First-principles data

elementary step Ir(CH₂CHCH₂)₃* → Ir(CH₂CHCH₂)₂(CH₂CCH₂)* + H* on CO-covered Ir(111) with 5.6 preadsorbed CO per nm², 1.61 nm² cell / harmonic transition-state theory on RPBE//rev-vdW-DF2 (remark: the barrier may be too low, as DFT didn't follow the whole path; any barrier to entering the layer is left out; may be too fast, as any rise to the separated fragments isn't counted) / log10 of the reactive sticking coefficient at 300 °C, neglecting site blocking by the layer: -18.5
reaction Rh(cod)(Cp)* → Rh(cyclo[CH2CH2CHCHCH2CHCHCH])(Cp)* + H* on Rh(211) precovered with 1.1 (Cp) per nm², 1.78 nm² cell, cod: 1,5-cyclooctadiene / harmonic transition-state theory on r²SCAN+rVV10//rev-vdW-DF2 (remark: the same calculation in rev-vdW-DF2 missed its lab check on clean surfaces' barriers; the slab's lower magnetic state isn't used; may be too fast, as any rise to the separated fragments isn't counted) / log10 of the reactive sticking coefficient at 300 °C, neglecting site blocking by the layer: 0.0
decomposition of *HCOOH to *HCO and *OH on CH₂CHCH₂-modified Mo(321) (CH₂CHCH₂ coverage 2.7 nm⁻²), 1.11 nm² cell / harmonic transition-state theory on RPBE//rev-vdW-DF2 (remark: any barrier to entering the layer is left out) / log10 of the reactive sticking coefficient at 300 °C, neglecting site blocking by the layer: -3.9
reaction Ru(cymene)(chd)* → Ru(chd)* + cymene* on Ru(0001) precovered with 5.0 O per nm², 1.59 nm² cell, chd: 1,3-cyclohexadiene, cymene: p-cymene / harmonic transition-state theory on r²SCAN+rVV10//rev-vdW-DF2 (remark: the same calculation in rev-vdW-DF2 missed its lab check on clean surfaces' barriers; any barrier to entering the layer is left out; DFT didn't follow the whole path; may be too fast, as any rise to the separated fragments isn't counted) / log10 of the reactive sticking coefficient at 300 °C, neglecting site blocking by the layer: 0.0